DFT results

Crystal & Space group & Functional & Average distance between Sn and its 7 nearest neighbours [Å] \\
\hline
triclinic Hf$_2$ZrSnSe$_8$ & P1 & DFT-PBE & 2.941 \\